We ran TASK on a C dangling bond (backed by three Si) near the interface of SiO2 on the polar faces of 4H-SiC (model 3) (0.9 Å into the 4H-SiC from interface 2, the C face, (000-1), of 4H-SiC against SiO2) (remark: one site in one model; the same calculation in HSE06 failed its lab check) and found that its transition level above valence band of 4H-SiC (0/-1) is 1.28 eV.